Computed values

bare monoclinic WO3(001), ordered monolayer of the alcohol C10H5F17O (R-OH → RO* + H*, R = 1H,1H,2H,2H-perfluorodecyl, H* on a surface anion) by optB88-vdW on rev-vdW-DF2 geometries (remark: this kind of calculation missed its lab check; at one density or more, protons moved, so the layer isn't quite the equation's product) -> packing density with the lowest energy per molecule (out of 1.84 and 3.69) 3.69 molecules/nm²
clean monoclinic HfO2(001), ordered monolayer of the carboxylic acid C9H18O2 (R-COOH → RCOO* + H*, R = octyl, H* on a surface anion) by r2SCAN+rVV10 on rev-vdW-DF2 geometries (remark: this kind of calculation missed its lab check; at one density or more, includes a rearrangement of the surface) -> packing density with the lowest energy per molecule (out of 2.53 and 3.79) 2.53 molecules/nm²
clean Cu(111), ordered monolayer of the carboxylic acid C12H24O2 (R-COOH → RCOO* + ½ H2, R = undecyl) by optB88-vdW on rev-vdW-DF2 geometries (remark: this kind of calculation missed its lab check) -> packing density with the lowest energy per molecule (out of 3.64, 4.55 and 5.21) 4.55 molecules/nm²
adsorbate-free α-Al2O3(0001), ordered monolayer of the thiol C6H5F9S (R-SH → RS* + H*, R = 1H,1H,2H,2H-perfluorohexyl, H* on a surface anion) by BEEF-vdW on rev-vdW-DF2 geometries (remark: this kind of calculation missed its lab check) -> packing density with the lowest energy per molecule (out of 2.04, 2.56 and 3.41) 2.04 molecules/nm²
clean Mo(110), ordered monolayer of the thiol C18H38S (R-SH → RS* + ½ H2, R = octadecyl) by optB88-vdW on rev-vdW-DF2 geometries (remark: this kind of calculation missed its lab check) -> packing density with the lowest energy per molecule (out of 3.58, 4.09 and 4.77) 3.58 molecules/nm²